Calculated properties

Experiment gives CrB2 (P6/mmm) a density of 5.22 g/cm³ (pycnometry). Calculations on CrB2 [R-3m] with DFT-r2SCAN yield a mass per unit volume of 5.23 g/cm^3, an energy relative to competing phases of 19 meV per atom, a cohesive energy per atom of 5.62 eV/atom and a DOS at EF of 0.33 per eV per atom.